Computed values

zinc palladium fluoride ZnPdF6 [R-3]; rev-vdW-DF2; energy of formation -1.75 eV per atom
dolomite-type SrSn(BO3)2; HSE06 hybrid DFT; energy of formation -2.50 eV per atom